First-principles data

1. product surface of O-H* + MoOF4 → O-MoOF3* + HF on methylated amorphous SiO2 (a model for SiOCH with 2.8 Si-CH3 and 1.4 OH per square nanometer), reaction MoOF3* + H2 → MoHOF2* + HF, cell footprint 1.45 nm²: rev-vdW-DF2//r2SCAN+rVV10 (remark: not checked against measurements; one patch of a glass that a learned potential made; the reference surface relaxed to a lower form; the slab may have a lower form) surface reaction barrier starting from the adsorbed state 1.52 eV, ΔE_TS (vs. separated reactants) 1.41 eV, energy of the adsorbed products relative to the separated reactants 0.67 eV, reaction energy from the separated reactants to the separated products 1.22 eV, energy cost of desorbing the volatile by-product 0.56 eV
2. otherwise bromine-terminated Si(001) 2x1 surface, reaction GeH4(g) → GeH3* + H* (dissociative adsorption) at the two atoms of one dimer (bare Si and bare Si), cell cross-section 2.36 nm² parallel to the surface: rev-vdW-DF2//r2SCAN+rVV10 (remark: r2SCAN+rVV10 missed its lab check on barriers) barrier height referenced to the adsorbed state 0.27 eV, relative energy of the transition state (zero = separated reactants) -0.30 eV, reverse activation energy 1.94 eV